Simulation summary

Tetrakis(dimethylamido)hafnium adsorbed on a full inhibitor layer of ethanol (bound by EtOH + OH* → C2H5O* + H2O; 3.4 per nm²) on native oxide of molybdenum, modeled as amorphous MoO3 with 4.1 OH per nm² (1.46 nm² surface unit cell) was studied in r²SCAN+rVV10 (remark: one patch of a glass that a learned potential made), where its shortest Hf–O distance between the molecule and the surface (Hf in the molecule, O in the surface) equals 2.19 Å, its shortest N–Mo distance between the molecule and the surface (N in the molecule, Mo in the surface) equals 2.12 Å, its minimum Hf(molecule)–O(inhibitor) distance equals 2.14 Å, its Hf height of the precursor above the pristine layer's top heavy atom equals -0.7 Å and its Bader net charge of the adsorbate equals 1.15 e.